Computed values

crystal, symmetry, system, functional, remark, result
2H-molybdenum diselenide, -, substitutional In impurity at the Mo site (In_Mo), HSE06, -, "shortest In–Se separation, defect charge 0 2.66 Å; In displacement from the ideal lattice site, charge state 0 0.07 Å; shortest In–Se separation, defect charge -1 2.66 Å; In displacement from the ideal lattice site, charge state -1 0.07 Å; shortest In–Se separation, defect charge -2 2.63 Å; In displacement from the ideal lattice site, charge state -2 0.09 Å"
zinc blende ZnSe, -, substitutional In impurity at the Zn site (In_Zn), DD-RSH-CAM, -, "shortest In–Se separation, defect charge -1 2.72 Å; In displacement from the ideal lattice site, charge state -1 1.37 Å"
As2Se3, C2/m, "In on As's site, on the 4i site with 6 Se neighbours at a mean 2.68 Å", HSE06, this charge state isn't settled, "shortest In–Se separation, defect charge 0 2.68 Å; In displacement from the ideal lattice site, charge state 0 0.06 Å; shortest In–Se separation, defect charge -2 2.71 Å; In displacement from the ideal lattice site, charge state -2 0.26 Å"
cristobalite-like germanium diselenide, I-42d, substitutional In impurity at the Ge site (In_Ge), DD-RSH-CAM, -, "shortest In–Se separation, defect charge +1 2.52 Å; In displacement from the ideal lattice site, charge state +1 0.19 Å; shortest In–Se separation, defect charge 0 2.55 Å; In displacement from the ideal lattice site, charge state 0 0.07 Å; shortest In–Se separation, defect charge -1 2.57 Å; In displacement from the ideal lattice site, charge state -1 0.02 Å"